First-principles data

According to HSE06-D3(BJ) on r2SCAN+rVV10 geometries, a bilayer of WSiGeN4 (N-Si-N-W-N-Ge-N from the bottom) on MoSi2N4 midway between AbBcBbA BcCaCcB and AbBcBbA CaAbAaC stacking (bottom-up stacking notation, uppercase anions, strained into a commensurate 1×1 cell) (remark: not checked against measurements; sensitive to the layer spacing, which this method didn't relax) has a relative energy with respect to AbBcBbA BcCaCcB stacking of 18.52 meV per unit cell.